Calculated properties

Ba2 Bi1 Ga1 O6 (Fm-3m, #225)
functional: r2SCAN
number of 4s electrons per gallium atom in filled states: 0.5
Ga 4s-band center vs. EF (occupied states): -6.06 eV
number of 4p electrons per gallium atom in filled states: 0.7
Ga 4p-band center vs. EF (occupied states): -3.67 eV
number of 2p electrons per oxygen atom in filled states: 5.1
O 2p-band center vs. EF (occupied states): -1.64 eV

Al3 Co1 Mg1 (Pnma, #62)
functional: r2SCAN
V/N: 16 Å³/atom

C12H20Ca2CuN6O22 (P-1, #2)
functional: r2SCAN+U+rVV10
number of 2p electrons per nitrogen atom in filled states: 2.8
occupied N 2p band center relative to the valence band maximum: -5.23 eV
number of 1s electrons per hydrogen atom in filled states: 0.4
occupied H 1s band center relative to the valence band maximum: -6.63 eV

F5 Mn1 Tl2 (P4/mmm, #123)
functional: r2SCAN+U
DOS effective mass md* of the conduction band: 2.0 m_e
NC (300 K): 6.9e+19 per cm³
splitting between the lowest CB and the next like-spin CB: 1.25 eV
effective mass of a hole (m*h): 2.9 m_e
effective hole mass for density of states calculations: 13 m_e
hole effective density of states (Nv) at 300 K: 1.2e+21 per cm³

Fe2MoSi (P4/mmm)
functional: r2SCAN
Vzz(Si): -2.32 ×10²¹ V/m²
asymmetry parameter of the electric field gradient at Si: 0.00

Zr2S3 (R-3)
functional: r2SCAN
interband contribution to ε2 at 0.5 eV: 18
interband contribution to ε2 at 0.75 eV: 20
interband contribution to ε2 at 1 eV: 19
interband contribution to ε2 at 1.25 eV: 17
interband contribution to ε2 at 1.5 eV: 12
interband contribution to ε2 at 2 eV: 4.0

Se4 Te3 Y4 (C2/m, #12)
functional: r2SCAN+rVV10 shifted to the HSE06 gap
long-wavelength refractive index: 2.76
electronic dielectric constant: 7.60
RI at 589 nm: 3.14
Δn(λ → ∞): 0.183
birefringence (λ = 589 nm): 0.437
direct-transition absorption onset at α = 1 × 10⁴ cm⁻¹: 2.24 eV

Sr2GaSbO6 (I4/m)
functional: r2SCAN
number of 5p electrons per antimony atom in filled states: 1.1
occupied Sb 5p band center relative to the valence band maximum: -4.61 eV
number of 2p electrons per oxygen atom in filled states: 5.2
occupied O 2p band center relative to the valence band maximum: -1.98 eV

Li3 N3 Sr1 Tc1 (R-3, #148)
functional: r2SCAN
valence-band separation Ev1 − Ev2: 0.11 eV

Al5 Co1 V1 (P4/mmm, #123)
functional: r2SCAN
first-neighbor distance r(Co–Al): 2.41 Å
nearest-neighbour Al–Al distance: 2.62 Å
first-neighbor distance r(V–Al): 2.75 Å

AgRuBrCl6 (P1)
functional: r2SCAN+rVV10
magnetisation μ0M: 0.093 T

Sr3CoRu2O9 (P-3m1)
functional: r2SCAN+U
in-plane (ab) electron effective mass: 3.0 m_e

Mg1 Na6 O16 S4 (P21/c, #14)
functional: r2SCAN
valence-band separation Ev1 − Ev2: 0.00 eV

SrRhSn5 (P4/mmm)
functional: r2SCAN
resistivity–mean free path product along the worst axis: 28.1 ×10⁻¹⁶ Ω m²

Ra3 Se2 Te1 (P-3m1, #164)
functional: r2SCAN+rVV10
first-neighbor distance r(Ra–Se): 3.42 Å
first-neighbor distance r(Ra–Te): 3.56 Å

Cu1 Mn1 S4 Sb1 (Imma, #74)
functional: r2SCAN
number of 5p electrons per antimony atom in filled states: 2.4
number of 3p electrons per sulfur atom in filled states: 4.7
S 3p-band center vs. EF (occupied states): -3.73 eV